DFT results

1. GaAsSiO (space group P4/nmm): HSE06 hybrid DFT theoretical band gap 0.00 eV
2. AlIn₂AsSb₂ (space group P3m1), under biaxial strain of +2% in the (0001) plane, other dimensions fixed: DFT (PBEsol) theoretical band gap 0.00 eV